{"formula": "zircon-type ZrSiO4", "case": "neutral Si vacancy defect, 36-atom supercell", "xc": "PBEsol", "mean outward shift of the defect site's first shell of neighbours [Å]": 0.044, "largest shift of a host atom [Å]": 0.078}
{"formula": "FeSe", "sg": "P4/nmm", "case": "sheet, 1 layer", "xc": "LDA", "remark": "doubtful", "density of states within about 0.2 eV of the Fermi level [states/eV per atom]": 0.702}
{"formula": "B20 CoSi", "sg": "P2_13", "case": "(001) facet, film thickness 6.6 Å", "xc": "PBEsol", "work function [eV]": 4.53, "experiment": "CoSi (P213): work function = 4.87 eV (polycrystal)"}
{"formula": "ZnSiSb2", "sg": "R3m", "case": "(11-20) facet, film thickness 4.3 Å", "xc": "PBE", "calculated band gap [eV]": 0.67}
{"formula": "manganese cobalt germanide (MnCo2Ge)", "sg": "Fm-3m", "case": "Ni at the Co position, 25% Ni-doped", "xc": "PBE", "density of states within about 0.4 eV of the Fermi level [states/eV per atom]": 0.528, "net spin moment of the cell [μB]": 10.26, "largest spin moment on one atom [μB]": 3.230}
{"formula": "ZrTiN2Cl2", "sg": "P2/m", "xc": "HSEsol", "calculated smallest direct gap [eV]": 2.598}
{"formula": "Si2GeN4", "sg": "Imma", "xc": "PBEsol", "volume [Å³ per atom]": 8.9}
{"formula": "yttrium scandium nitride (YSc2N3)", "sg": "Immm", "case": "(010) facet, film thickness 4.7 Å", "xc": "PBEsol", "calculated band gap [eV]": 0.45}